Simulation summary

At the PBEsol level, Ga₇N₄P₃ (R3m, #160) shows a bulk modulus of 119 GPa.
According to r²SCAN, Zn substituting for Cu in BaLaCuO4 (I4mm) (1 in 5) has a substitution energy of -1.19 eV.
At the r²SCAN level, a neutral Li interstitial in TiCo2Se3 (P21/m) (24-atom cell, from the pure elements) (remark: doubtful: it includes the strain energy of another functional's geometry) shows a formation energy of -1.62 eV.
At the mBEEF level, Ti₂FeIr₂PdAl₂ (P4̄m2, #115) shows a density of states within about 0.4 eV of the Fermi level of 0.426 states/eV per atom, a spin polarisation near the Fermi level of 31.10 % and a largest spin moment on one atom of 1.278 μB.
At the vdW-DF3-opt1 level, the Rh₃Al₄ (101̄1) surface (R3̄m, #166) (10.7 Å thin film) shows a density of states within about 0.2 eV of the Fermi level of 0.485 states/eV per atom.
At the r²SCAN level, an isolated sheet of AcPtI shows a lattice constant a of 4.555 Å and a height between the outermost atoms of 8.448 Å.
At the SOGGA level, CoPt5 (P4/mmm) (remark: doubtful: it includes the strain energy of another functional's geometry) shows a formation energy of -0.04 eV/atom.
According to HISS, the Fe(Se) defect (site 2 of 2) in BaSc₂Se₄O₁₂ (P1̄, #2) (sublattice concentration 1/8) has a theoretical widest gap near the Fermi level of 3.504 eV, a theoretical gap between filled and empty levels of 3.504 eV, a net spin moment of the cell of 4 μB and a largest spin moment on one atom of 3.097 μB.
According to r²SCAN, the Ti₆CN₃ (100) surface (P2₁/m, #11) (8.0 Å thin film) has a surface energy of 2.58 J/m2.
According to PBEsol, Y₃Zn₂Ga (C2/m, #12) has a bulk modulus of 69 GPa.
At the r²SCAN level, the Ta(Hf) defect in HfMoGa₆ (P4/mmm, #123) (sublattice concentration 1/4) shows a density of states within about 0.4 eV of the Fermi level of 0.374 states/eV per atom.
According to r²SCAN, the YScInN₃ (100) surface (P4/nmm, #129) (9.9 Å thin film) has an electron affinity of 3.07 eV.
At the PBEsol level, the Ag(Ge) defect in Mn₃Ge (P6₃/mmc, #194) (25% Ag doping) shows a density of states within about 0.4 eV of the Fermi level of 1.277 states/eV per atom, a spin polarisation near the Fermi level of 41.75 %, a net spin moment of the cell of 13.39 μB and a largest spin moment on one atom of 1.456 μB.
According to HSE06, the Va(Sb)⁰ defect in Ti₂TaSb (P4₂/mmc, #131) (pure-element reservoirs, 32-atom supercell) (remark: doubtful: it includes the strain energy of another functional's geometry) has a formation energy of 5.09 eV.
According to HSE06, Pb₄SO₇ (R3, #146) has a theoretical band gap of 0.00 eV.
At the r2SCAN+rVV10 level, the Al(Zn) defect in Mg₂ZnBN₃ (P6₃/mmc, #194) (sublattice concentration 1/6) shows a substitution energy of -0.54 eV.
At the TASK level, α-GeSe shows a theoretical band gap of 1.43 eV. Measurements on it find a band gap of 1.1 eV (orthorhombic distorted rocksalt).
According to HSE06, the Au₇Ag₂In₂ (110) surface (C2/m, #12) (12.4 Å thin film) (remark: doubtful: the cells may differ in a second way, such as a distortion that only some of them made, so their differences needn't come from the stated change) has a density of states within about 0.2 eV of the Fermi level of 0.327 states/eV per atom.
According to PBEsol, In₄Ga₃As₄Sb₃ (R3m, #160) has an elastic constant C33 of 104.7 GPa, an elastic constant C44 of 23.20 GPa, a Poisson's ratio (Hill average) of 0.280 and a Vickers hardness (empirical estimate) of 4.071 GPa.
At the LDA level, a neutral S vacancy in AlPS2Se2 (P222) (24-atom cell, from the pure elements) (remark: doubtful: it includes the strain energy of another functional's geometry) shows a formation energy of 2.02 eV.
According to HSE06, the Ta(Ti) defect in Ti₂Si₃C₅ (I4̄m2, #119) (sublattice concentration 1/10) has a theoretical gap between filled and empty levels of 0.000 eV.
At the HSE06 level, the ordered Hf₀.₂Ti₀.₈N (110) surface (I4/mmm, #139) (8.6 Å thin film) shows a density of states within about 0.2 eV of the Fermi level of 0.328 states/eV per atom.
At the r2SCAN+D3(BJ)-ATM level, an isolated sheet of HfSn₄S₉Se (Cm, #8) (2L) shows a cleavage energy of 0.24 J/m2.
According to r2SCAN+SOC, the Al(In) defect (next to 4 S) in ordered In₃Se₁.₅S₂.₅ (R3m, #160) (sublattice concentration 1/12) (remark: doubtful: it includes the strain energy of another functional's geometry) has a substitution energy of -0.92 eV.